| crystal | space group | method | remark | CBM effective mass [mₑ] |
|---|---|---|---|---|
| Hf2PtS2Se4 | P3m1 | LDA | doubtful: the gap is so narrow that the bands may be inverted | 0.52 |
| LiZnPO4 | I-4 | TASK | - | 0.60 |
| LiAlS2 | P-3m1 | PBEsol | - | 0.42 |
| Cs2SrCaI6 | Fm-3m, #225 | BEEF-vdW | - | 0.34 |
| copper thiophosphate | I-42m, #121 | LDA | - | 0.52 |
| AuAlS2 | R-3m, #166 | PBEsol | - | 0.29 |
| Sr2OBrI | C2/m, #12 | PBEsol | - | 0.34 |
| In4SbP3 | P-43m | r2SCAN | - | 0.04 |
| AgAuCuPSe4 | I-4, #82 | r2SCAN | doubtful: the gap is so narrow that the bands may be inverted | 0.04 |
| Na2ZnSnTe4 | I-4 | PBEsol | - | 0.21 |
| InGa4BP6 | P3m1 | TASK | - | 0.20 |
| BaTeI | Immm | TPSS | - | 0.40 |
| Li2LaGaO4 | I-42m, #121 | r2SCAN | - | 0.56 |
| KRbNa2ZrS3Se | Cm, #8 | LDA | - | 0.59 |
| MgAg2SiS4 | I-42m, #121 | vdW-DF2 | - | 0.21 |
| LiICl2 | R-3m, #166 | LDA (VWN) | - | 1.83 |